monoclinic Mn2CoSnC (C2/m, #12) by r2SCAN meta-GGA → calculated bandgap 0.00 eV
triclinic C9H6EuN3O7 (P-1, #2) by r²SCAN+rVV10 shifted to the HSE06 gap → real part of the refractive index at 589 nm with the electric field 15° off the a axis 1.85, principal index of refraction at λ = 589 nm with vibration direction 33° from c 2.35, refractive index at 589 nm for light polarized at 32° to b 1.99
FeCoNiPt (Pmmm) by r2SCAN meta-GGA → average interband ε₂ between 800 and 2500 nm 26
rhombohedral PaFeH6 (R-3m, #166) by r²SCAN shifted to the HSE06 gap → n_∞ 2.83, high-frequency relative permittivity 8.01, real refractive index (589 nm) 3.13, optical birefringence (λ → ∞) 0.021, birefringence at 589 nm 0.087, direct-transition absorption onset at α = 1 × 10⁴ cm⁻¹ 2.40 eV
Sr2CaSbO6 (C2/m) by r2SCAN meta-GGA → atomic volume 14.4 Å³ per atom
orthorhombic Ca5In2As6 (Pbam, #55) by r²SCAN+rVV10 → second-order elastic constant C44 32.0 GPa, second-order elastic constant C55 25.6 GPa, second-order elastic constant C66 38.6 GPa
orthorhombic ScHf7 (Immm, #71) by r2SCAN meta-GGA → formation energy from the elements 0.02 eV atom⁻¹
CuInGeS4 (I-4) by r2SCAN meta-GGA → mean Bader effective charge Q_B of Cu 0.55 e, mean Bader effective charge Q_B of In 1.34 e, mean Bader effective charge Q_B of Ge 1.39 e, mean Bader effective charge Q_B of S -0.82 e
orthorhombic SrIn2SnBi2 (Pmc21, #26) by r²SCAN+rVV10 → plasma energy 2.51 eV, Fermi-surface rms average of v_F 5.44 ×10⁵ m/s, ρλ 44.9 ×10⁻¹⁶ Ω m², lowest plasma frequency ω_p 2.30 eV, maximum plasma frequency 2.77 eV, ρλ product along the best axis 39.6 ×10⁻¹⁶ Ω m²
Ba2EuPuO6 (P21/c) by r2SCAN meta-GGA → magnetic moment 0.00 μB per atom
C14H8Br6 (P-1) by r²SCAN+rVV10 → m_h* at 14° from [1−10] 3.7 m₀, m_h* at 15° from [110] 11 m₀, hole mass parallel to the c-axis 21 m₀
TiMnNiGa (F-43m) by r2SCAN meta-GGA → shortest Mn–Ga bond length 2.58 Å, shortest Ti–Mn bond length 2.58 Å, shortest Ti–Ni bond length 2.58 Å